monoclinic Ga$_4$Se$_3$Te$_3$ (C2) was studied in DFT-PBEsol, where its mean first-shell distance ⟨R⟩ for the Ga site equals 2.524 angstrom.
Within DFT (LDA), lonsdaleite Ge is found to have an energy per atom referenced to the P43212 structure of -120.7 meV/atom.
Within DFT-PBE, a two-dimensional (2D) nanosheet of GeSe (keeping the GeS lattice) is found to have a theoretical bandgap of 0.53 eV.
Within MACE-MPA-0 (machine-learned potential), monoclinic Sc$_2$AlGaO$_6$ (Cm) is found to have a wavenumber of the lowest-lying optical phonon at the Brillouin zone centre (negative if imaginary) of 55.81 cm⁻¹.
trigonal BaSnCO (P3m1) was studied in DFT-PBEsol, where its crystal density equals 5.785 g/cm^3, its average nearest-neighbor distance ⟨d$_{NN}$⟩ equals 2.224 angstrom, its length of lattice vector a equals 3.784 angstrom, its c-axis length equals 6.574 angstrom and its ⟨d$_{NN}$⟩ (Sn site, 4-fold coordination) equals 2.204 angstrom.
Within DFT-PBE, hexagonal Zr$_5$CuPb$_3$ (P6$_3$/mcm) (+0.5% isotropic strain within the (0001) plane) is found to have a length of lattice vector a of 8.828 angstrom, a c-axis length of 5.939 angstrom, a crystal density of 9.455 g/cm^3, an average nearest-neighbor distance ⟨d$_{NN}$⟩ of 2.871 angstrom, a shortest Cu–neighbor distance in the first coordination shell of 2.718 angstrom and a distance from copper to the furthest atom in its first coordination sphere of 2.970 angstrom.
tetragonal Fe$_5$B$_2$Sn (I4/mcm) was studied in DFT-PBE, where its cell volume per atom equals 11.6 Å³ per atom.
RuCo2Si6 (P-3m1) was studied in DFT-r2SCAN, where its electronic DOS in a window of about ±0.2 eV centered on the Fermi energy equals 0.316 states/eV per atom.
orthorhombic MoFe (Cmme) (under uniaxial strain of -1% in the [100] direction) was studied in DFT-PBEsol, where its distance from molybdenum to the furthest atom in its first coordination sphere equals 3.098 angstrom and its average Poisson strain equals 0.383 %.
Ta2NbSi6 (C222) (+0.8% biaxial strain in the (100) plane) was studied in PET-OMat-S (machine-learned potential), where its cell volume per atom equals 14.9 Å³ per atom.
Within WC, TaNbP2 (R-3m) is found to have an electronic DOS in a window of about ±0.2 eV centered on the Fermi energy of 0.740 states/eV per atom.
Within TPSS, rhombohedral NbMoAl$_{10}$ (R$\bar{3}$) (remark: doubtful: it includes the strain energy of another functional's geometry) is found to have an E$_{form}$ of -0.25 eV/atom.
monoclinic WMo$_2$VSO$_7$ (Cm) was studied in PBE+D3(BJ), where its length of lattice vector a equals 21.49 angstrom, its cell parameter along the b axis equals 2.846 angstrom, its c-axis length equals 4.905 angstrom, its crystal density equals 6.482 g/cm^3, its average nearest-neighbor distance ⟨d$_{NN}$⟩ equals 2.031 angstrom and its β (conventional cell) equals 102.9 degrees.
Within rigid-ion Morse (force field), layered alpha-LiAlO$_2$ (remark: without LO-TO splitting) is found to have a highest-frequency Γ mode without LO–TO splitting of 849 cm⁻¹.
Within DFT (LDA), rhombohedral GaAlAsBi (R3m) is found to have an electronic DOS in a window of about ±0.2 eV centered on the Fermi energy of 0.063 states/eV per atom.
trigonal WTiSSe$_3$ (P3m1) was studied in GFN1-xTB (tight binding) (remark: without LO-TO splitting), where its highest-frequency Γ mode without LO–TO splitting equals 333 cm⁻¹.
hexagonal Zr$_5$CuSn$_3$ (P6$_3$/mcm) (under uniaxial strain of -3% in the [11$\bar{2}$0] direction) was studied in LAK, where its cell volume per atom equals 21.8 Å³ per atom.
Within DFT-PBEsol, tetragonal Sr$_3$HfTiO$_7$ (I4mm) (+2.4% strain along the [100] axis, no transverse cell relaxation) is found to have an average nearest-neighbor distance ⟨d$_{NN}$⟩ of 2.131 angstrom, a shortest Ti–neighbor distance in the first coordination shell of 1.909 angstrom and a distance from titanium to the furthest atom in its first coordination sphere of 2.052 angstrom.
Within DFT-HSE06, hexagonal MoVSe$_4$ (P$\bar{6}$m2) (-2.25% isotropic strain within the (0001) plane) is found to have a maximum local spin moment of 1.230 μB.
Within MACE-MPA-0 (machine-learned potential), SnGeSi2O8 (Pm) (+0.8% uniaxial strain along [001]) is found to have an energy relative to the unstrained structure of 0.427 meV/atom and a uniaxial stress (+ tensile, − compressive) of 1.800 GPa.
rhombohedral Mg$_2$HfGeO$_6$ (R3) (+1.5% isotropic strain within the (0001) plane) was studied in DFT-PBE, where its energy relative to the unstrained structure equals 5.449 meV/atom and its ⟨σ$_∥$⟩ (tension positive) equals 5.444 GPa.
Within DFT-PBEsol, rhombohedral RuCo$_2$Ni$_2$Si$_{10}$ (R$\bar{3}$m) ((0001) in-plane biaxial strain of +2%, no out-of-plane cell relaxation) is found to have an electronic DOS in a window of about ±0.4 eV centered on the Fermi energy of 0.294 states/eV per atom, an energy relative to the unstrained structure of 12.79 meV/atom and a ⟨σ$_∥$⟩ (tension positive) of 7.465 GPa.
Within DFT-PBEsol, a two-dimensional (2D) nanosheet of CdPb$_5$O$_6$ (keeping the CdSn$_5$O$_6$ lattice) is found to have an average nearest-neighbor distance ⟨d$_{NN}$⟩ of 2.225 angstrom, a thickness t measured between outermost atomic centres of 2.596 angstrom and a ⟨d$_{NN}$⟩ (Pb site, 4-fold coordination) of 2.294 angstrom.
orthorhombic NiCu (Pmmn) (+1.5% isotropic strain within the (001) plane) was studied in DFT-PBE, where its electronic DOS in a window of about ±0.2 eV centered on the Fermi energy equals 0.973 states/eV per atom, its avg. Fermi velocity v$_F$ equals 2.343 10⁵ m/s, its spin polarization around the Fermi energy equals -45.88 % and its maximum local spin moment equals 0.301 μB.
Within DFT-PBE, orthorhombic Mg$_2$CuO$_3$ (Immm) (under uniaxial strain of -1.6% in the [010] direction) is found to have a total magnetic moment per atom of 0.11 μ_B/atom.
Within DFT-PBEsol, hexagonal ScTiInC (P$\bar{6}$m2) is found to have a length of lattice vector a of 3.194 angstrom, a c-axis length of 14.63 angstrom, a crystal density of 5.645 g/cm^3, an average nearest-neighbor distance ⟨d$_{NN}$⟩ of 2.396 angstrom, a shortest Ti–neighbor distance in the first coordination shell of 2.110 angstrom and a distance from titanium to the furthest atom in its first coordination sphere of 2.110 angstrom.
trigonal Bi$_3$Te$_2$Se (P3m1) (-2.4% isotropic strain within the (0001) plane) was studied in PBE0@PBE (remark: doubtful: the step to a band edge, which was taken from another method's bands, may not hold here), where its theoretical minimum vertical band gap equals 0.920 eV.
Within PET-OMAD-S (machine-learned potential), Ga2B2N3P (Pmm2) (remark: doubtful: it includes the strain energy of another functional's geometry) is found to have an E$_{form}$ of -0.08 eV/atom.
Within LAK, CdHgZnSe3 (Imm2) is found to have an electron effective mass m* of 0.09 m0.
Within DFT-r2SCAN, BaSrHfTiO6 (Pmmm) (+2% biaxial strain in the (100) plane) is found to have an energy relative to the unstrained structure of 12.04 meV/atom and a ⟨σ$_∥$⟩ (tension positive) of 6.961 GPa.
ZrTiBr3Cl3 (P31m) was studied in PBE+D3(BJ), where its electronic DOS in a window of about ±0.2 eV centered on the Fermi energy equals 0.537 states/eV per atom, its spin polarization around the Fermi energy equals 80.27 % and its maximum local spin moment equals 0.322 μB.
zinc-blende CdS (F$\bar{4}$3m) (-1% isotropic strain within the (001) plane) was studied in DFT-PBEsol, where its theoretical bandgap equals 0.89 eV. Measurements on unstrained CdS (sphalerite, F-43m) find a band gap of 2.4 eV.